Calculated properties

TaSnS4 in C2/m; mBEEF; calculated band gap 0.0 eV
W2Nb3 in #12; r2SCAN; calculated band gap 0.0 eV